Simulation summary

Si(100)-(2×1), with one Cl on each dimer atom, etch step (*Ge)2(*SiCl)SiCl → the surface without it + SiCl2(g) (SiCl2 leaving, with its neighbour's Cl; Ge in place of two of the site's Si neighbours), 1.18 nm² cell by r2SCAN+rVV10 (remark: for the first to leave a perfect terrace) -> ZPE correction to the reaction energy toward the non-interacting products -0.12 eV
bare Ru(0001) surface, etch step Cl2(g) → 2 Cl (each on 3 Ru) (Cl2 breaking its Cl-Cl bond), 1.01 nm² slab cell by r2SCAN+rVV10 -> difference in zero-point vibrational energy between the product and the separated reactants 0.03 eV